First-principles data

| crystal | space group | case | functional | remark | result |
|---|---|---|---|---|---|
| amorphous multicomponent oxide with In, Ga and Zn cations in a mole ratio of 2:1:3 | - | H atom (neighbours In at 1.83 Å (which has 5 O), In at 2.05 Å (5 O); nearest O at 2.61 and 2.72 Å) at an O vacancy holding two H (charge 0; as two H on metals; the missing O was bonded to 4 In; nearest metals In at 2.2 Å, In at 2.3 Å, In at 2.4 Å, In at 2.8 Å and Zn at 3.0 Å) | r2SCAN | such values missed their lab check, which had only other elements; a learned potential made the glass | ²H quadrupolar coupling constant (C_Q) 0.061 MHz; electric field gradient asymmetry parameter 0.06 |
| PtAl | P213 | free-standing 0.73 nm thick (100) film, 6 atomic layers, both faces Al/Pt-terminated and cut 0.92 Å above the next Al/Pt layer, with 4.2 O atoms/nm² adsorbed in an ordered layer on the top face, 300 K, current along the more conductive in-plane <100> axis | r2SCAN | not checked against measurements | ballistic Landauer conductance per width 3.21 G₀/nm; Sharvin conductance per unit area 0.340 ×10¹⁵ S/m²; per-area ballistic conductance ratio (G/A)/(G/A)_bulk 1.68; conductivity ratio σ/σ_bulk assuming equal, constant relaxation times 1.08; ballistic conductance ratio G/G_clean (same crystallographic direction) 0.718 |
| hydroxylated wurtzite ZnO(0001) (5.6 bridging OH/nm²) | - | N atom (in C5H14NOSn; bonded to 2 C and Sn, and to Zn of the surface) of the adsorbed product of the step O-Sn(iPr)(NMe2)2* + H2O → O-Sn(iPr)(NMe2)(OH)* + HNMe2 (earlier: Sn(iPr)(NMe2)3 binds at O-H and loses NMe2 as HNMe2), coverage 0.92 per nm² | PBEsol ΔSCF on r²SCAN+rVV10 geometries | its lab check passed, but had no case like this; the slab has an unscreened polarization field; the slab's own field lowers the top's lines by roughly 0.2 eV against the substrate's; the product may have lower forms | EB(N 1s) (adsorbate-free surface E_vac = 0, calibrated to one experimental line) 401.64 eV |
| wurtzite AlN | P63mc | germanium substitutional on aluminum paired with a germanium substitutional on aluminum, charge -1, spin 1/2, about Cs symmetry, nucleus: Al with 4 N at 1.85 to 1.89 Å, 5.0 Å from the atom with the most spin | PBEsol on HSE06 geometries | this charge is never the stable one; the isotropic part lacks core polarization | ²⁷Al isotropic hyperfine coupling constant 15.1 MHz; ²⁷Al dipolar hyperfine coupling b (A∥ = a_iso + 2b) 0.61 MHz |
| (OH + H)/Si0.5Ge0.5(100) (Si–OH and Ge–H on each dimer, alternate sides of the row) | - | surface Si atom (bonded to 2 Si and Ge, and to F of the adsorbate; 3.0 Å below the adsorbate-free surface's top heavy atom) beside reacted SF6 (split into F4S (with no bond to the surface) and 2 × F (on Si)), coverage 0.82 per nm² | r²SCAN ΔSCF on r²SCAN+rVV10 geometries | its lab check passed, but had no case like this; one random arrangement of the alloy; other products may be lower | EB(Si 2p3/2) (adsorbate-free surface E_vac = 0, calibrated to one experimental line) 104.77 eV; EB(Si 2p3/2) − EB(substrate Si 2p3/2) 1.14 eV; Si 2p3/2 BE shift from the substrate line (initial-state part only) 0.75 eV; final-state component of the Si 2p3/2 CLS (referenced to the substrate line) 0.39 eV |
| reaction Ir(MeCp)* → Ir(cyclo[C(CH2)CHCHCHCH])* + H* on Ir(211) | - | - | harmonic transition-state theory on r²SCAN+rVV10//rev-vdW-DF2 | the same calculation in rev-vdW-DF2 missed its lab check on barriers; an adsorbate's ring lies on the surface, and has nearly left its metal | log₁₀(k_−1/s⁻¹), reverse step, per site with θ = 1 for each reacting adsorbate, T = 300 °C -0.9 |
| TiO2(001) (anatase, hydroxylated, terminal OH at 4.7 nm⁻²) | - | surface Ti atom (bonded to 4 O, and to O of the adsorbate; 1.5 Å below the adsorbate-free surface's top heavy atom) beside the adsorbed product of the step OH* + EtOH → OEt* + H2O, coverage 0.78 per nm² | PBEsol ΔSCF on r²SCAN+rVV10 geometries | the real surface's full reconstruction is left out; its calibration, in a metal, may not carry over; the product may have lower forms; less sure for a transition metal in a compound | EB(Ti 2p3/2) (adsorbate-free surface E_vac = 0, calibrated to one experimental line) 462.76 eV |
| amorphous multicomponent oxide with In, Ga and Zn cations in a mole ratio of 1:4:1 | - | Ga atom (bonded to 5 O; 3.23 Å from the defect) at an O vacancy holding one H (charge +1; as H on metal; the missing O was bonded to 1 In, 1 Ga and 1 Zn; nearest metals Ga at 2.1 Å, Zn at 2.1 Å, In at 2.7 Å, Ga at 2.7 Å and Zn at 3.1 Å) | r2SCAN | such values missed their lab check; a learned potential made the glass | ⁷¹Ga quadrupole coupling C_Q (eQV_zz/h) 20.4 MHz; electric field gradient asymmetry parameter 0.46 |
| amorphous In-Ga oxide (In:Ga = 3:1) | - | O atom (bonded to 2 In and 2 Ga; 3.46 Å from the defect) at interstitial H (charge -1; as a hydroxyl; nearest metals Ga at 2.7 Å, Ga at 2.7 Å, In at 2.8 Å, In at 2.8 Å and Ga at 3.2 Å) | r2SCAN | not checked against measurements; a learned potential made the glass; metals trap two of the electrons, and in HSE06 such forms are almost never as stable as charge +1; includes a lasting rearrangement of the glass; without the cell's charged background, about 0.2 eV higher per unit of positive charge; with the core hole its sign may differ | ΔEB(O 1s, initial state) with respect to the pristine-film O average -0.07 eV; initial-state O 1s core-level binding energy shift relative to the same atom in the defect-free structure -0.18 eV |
| amorphous multicomponent oxide with In, Ga and Zn cations in a mole ratio of 1:1:4 | - | O atom (bonded to 1 In and 3 Zn; 2.43 Å from the defect) at an O vacancy (charge +2; the missing O was bonded to 1 Ga and 2 Zn; nearest metals Zn at 2.1 Å, Zn at 2.3 Å, Ga at 2.9 Å, Zn at 3.1 Å and Zn at 3.2 Å) | r2SCAN | not checked against measurements; a learned potential made the glass; without the cell's charged background, about 0.2 eV higher per unit of positive charge; with the core hole its sign may differ | ΔEB(O 1s, initial state) with respect to the pristine-film O average -0.30 eV; initial-state O 1s core-level binding energy shift relative to the same atom in the defect-free structure 0.31 eV |
| the reaction Al(acac)(CH3)* → Al(CH3)* + acac* on Pt(111) | - | acac: acetylacetonate | rev-vdW-DF2 | this method puts whole depositions too far uphill | energy change of the surface reaction, each species adsorbed on its own 1.23 eV |
| bilayer of boron phosphide on MoSSe (S-Mo-Se from the bottom) in AbA Bc stacking | - | sites lettered from the bottom, anions in capitals, strained to a common lattice | optB86b-vdW | not checked against measurements | calculated band gap 0.90 eV |
| hydroxylated α-Al2O3(0001), with 15.3 bridging OH per nm² | - | band of the Mo-F stretch of F bonded to Mo (the higher in wavenumber of 2 such; one mode per cell) at the reacting site after the step O-H* + MoF6 → O-MoF5* + HF, 1.4 nm² cell | r²SCAN+rVV10 | not checked against measurements; the product may have lower forms | infrared intensity per cell for polarization perpendicular to the surface 49 km/mol |
| otherwise H-terminated Si(001)-2×1 | - | band of the Si-Si stretch of SiH2 bonded to two Si (mixed with the Si-Si stretch of SiH3 bonded to Si; one mode per cell) at the reacting site after the step Si2H6(g) → Si2H5* + H* (at the two atoms of one dimer (bare Si and bare Si)), 2.4 nm² cell | r²SCAN+rVV10 | the product may have lower forms | mean length of the bonds involved in the stretch 2.351 angstrom; Cartesian IFC between the bonded atoms in the bond direction 8.4 eV/Å²; share of the assigned vibration in the band 49 % |
| amorphous ternary oxide containing indium and zinc in a mole ratio of 1 to 5 | - | O atom (neighbours Zn at 1.89 Å (which has 3 O), Zn at 1.89 Å (4 O), Zn at 1.90 Å (4 O); 3.46 Å from the defect) at an O vacancy with one H 2.2 Å away (charge -1; as H on metal; the missing O was bonded to 4 Zn; the metals nearest to the vacant site are Zn at 1.6 Å, Zn at 1.6 Å, Zn at 1.9 Å, Zn at 2.3 Å and Zn at 3.4 Å) | HSE06 ΔSCF on r²SCAN geometries | not checked against measurements; a learned potential made the glass; it may ionize in a larger cell; metals trap two of the electrons, and in HSE06 such forms are almost never as stable as charge +1; without the cell's charged background, about 0.2 eV higher per unit of positive charge | O 1s binding energy relative to the average for oxygen in the defect-free film -0.74 eV |
| (0001) face of beta-Si3N4 bearing 6.0 OH and 6.0 NH species per square nanometre | - | N atom (in C12H33HfN4; bonded to H, 2 C and Hf) of reacted Hf(NEtMe)4 (turned into C12H33HfN4 (with H from the slab, on O)), coverage 0.67 per nm² | r²SCAN ΔSCF on r²SCAN+rVV10 geometries | its lab check passed, but had no case like this; the surface is metastable, as it has a lower form; other products may be lower | EB(N 1s) (adsorbate-free surface E_vac = 0, calibrated to one experimental line) 405.52 eV; EB(N 1s) − EB(substrate N 1s) 2.69 eV; N 1s BE shift from the substrate line (initial-state part only) 1.97 eV; final-state component of the N 1s CLS (referenced to the substrate line) 0.72 eV |